Task: estimate the LAK on r²SCAN geometries result for an O atom (bonded to 2 Ga and 1 Zn; 2.48 Å from the defect) at an O vacancy holding two H (charge 0; as two H on metals; the missing O was bonded to 3 Ga; nearest metals Ga at 1.6 Å, Ga at 2.1 Å, Ga at 2.8 Å, Ga at 2.9 Å and Zn at 3.3 Å) in a-InGaZnO4 cooled at a rate of 3 × 10¹² K/s (remark: such values missed their lab check; a learned potential made the glass; includes a lasting rearrangement of the glass).
Answer: ¹⁷O QCC (C_Q) -4.12 MHz